## Sc<sub>3</sub>Ru<sub>2</sub>Ir(10-10) slab (P-3m1), 11.7 Å thick layer
PBEsol results
work function: 3.8 eV

## In<sub>2</sub>AlAsSb<sub>2</sub>(100) slab (I-4m2), 8.8 Å thick layer
r²SCAN results
IP: 4.9 eV